- TaNbMn2Ni4 [P4/nmm], superlattice with 2/2 periodicity: r²SCAN magnetic moment per atom 0.70 μB per atom
- NbRuCoAl [F-43m]: SOGGA magnetic moment per atom 0.24 μB per atom
- MnFe6Pt [Pmm2]: MGGAC magnetic moment per atom 2.53 μB per atom
- Fe3Ni3C2 [P321], superlattice with 1/1 periodicity: GGA-PBEsol magnetic moment per atom 0.69 μB per atom
- HfVSe2S2 [P3m1], superlattice with 4/4 periodicity: HSE06+D3(BJ) magnetic moment per atom 0.17 μB per atom
- ScTiAu2 [P2/m], superlattice with 2/2 periodicity: GGA-PBEsol magnetic moment per atom 0.21 μB per atom
- Sr2FeCuO4 [C2/m], 2 + 2 superlattice: WC (remark: not the ground state) magnetic moment per atom 0.38 μB per atom
- VRu2Si [Fm-3m]: r²SCAN (remark: not the ground state) magnetic moment per atom 0.25 μB per atom
- paramontroseite vanadium(IV) oxide: HISS magnetic moment per atom 0.33 μB per atom
- KRbGd2Se2S2 [Pm], 2 + 2 superlattice: LC-ωPBE magnetic moment per atom 1.75 μB per atom
- CrTi2HfC4 [Cm]: r²SCAN magnetic moment per atom 0.21 μB per atom
- Tm2PdPtSb2 [P-4m2], superlattice with 1/1 periodicity: HSE12 (remark: doubtful: the cells may be in different spin or electronic states, so their differences needn't come from the stated change) magnetic moment per atom 0.67 μB per atom
- MgFePd2 [Pmmm]: TPSS (remark: not the ground state) magnetic moment per atom 0.88 μB per atom
- MnSeTe, two-dimensional (2D) nanosheet, bilayer, 0° twist, Se atop Mn: mTASK magnetic moment per atom 1.04 μB per atom
- TiMoCN [P-3m1]: GGA-PBEsol magnetic moment per atom 0.19 μB per atom
- EuLiTeF [P4/nmm]: GGA-PBEsol magnetic moment per atom 1.75 μB per atom
- CrZrTaC3 [Imm2]: r²SCAN magnetic moment per atom 0.40 μB per atom
- La2AlFeO6 [Fm-3m], superlattice with 1/1 periodicity: vdW-DF2 magnetic moment per atom 0.10 μB per atom
- SmBiO2Br2 [P4mm], superlattice with 1/1 periodicity: LDA (VWN) magnetic moment per atom 0.83 μB per atom
- GdAsO4 (gadolinium(III) arsenate) [I4_1/amd]: HSE magnetic moment per atom 1.17 μB per atom
- Co4Fe2AlGa [P4/mmm], superlattice with 1/1 periodicity: PBEsol+SOC magnetic moment per atom 1.24 μB per atom
- FePtCo2Pd8 [Pm]: HSE magnetic moment per atom 0.86 μB per atom
- CsGdSe2 [R-3m]: HSE magnetic moment per atom 1.75 μB per atom
- MnB (manganese monoboride) [I4_1/amd]: optB88-vdW magnetic moment per atom 0.72 μB per atom; vs experiment: MnB (Pnma): saturation moment per atom = 0.96 μB (extrapolated to 0 K)
- Zn2VSe2S2 [P-4], 2 + 2 superlattice: GGA-PBEsol magnetic moment per atom 0.14 μB per atom
- NbFeNi2 [P4/mmm]: DFT-LDA magnetic moment per atom 0.10 μB per atom
- Nb2Co4AlGa [P4/mmm], superlattice with 1/1 periodicity: DFT-LDA magnetic moment per atom 0.41 μB per atom
- Mn2Ga2Se5, two-dimensional (2D) nanosheet, two monolayers in the same orientation, selenium above selenium: r²SCAN magnetic moment per atom 1.11 μB per atom
- Li2MnCl4 [Cmmm]: GGA-PBEsol magnetic moment per atom 0.71 μB per atom
- Ir2Co3Ni3 [Pmm2], 1 + 1 superlattice: HSE magnetic moment per atom 1.25 μB per atom
- AgNi [Cmmm]: EV93 magnetic moment per atom 0.22 μB per atom
- SmInTe2 [R-3m]: r²SCAN magnetic moment per atom 1.39 μB per atom